Y$_3$CuO$_6$ (P2/m) / DFT-HSE06 / calculated band gap 2.2 eV
Y$_2$Ni$_2$In (Immm) / HISS / calculated band gap 0.0 eV